Simulation summary

* ZrSiC2 in P3m1, +2.4% uniaxial strain along [11-20]: r2SCAN mean transverse strain -0.718 %
* β-cristobalite SiO2 in I-42d, +1% uniaxial strain along [001]: PBEsol mean transverse strain -0.325 %
* NiAs-type CuSn, +2% strain applied along the [0001] axis: PBEsol mean transverse strain -0.531 %
* platinous sulfide in P42/mmc, -1.5% strain applied along the [001] axis: PBEsol mean transverse strain 0.758 %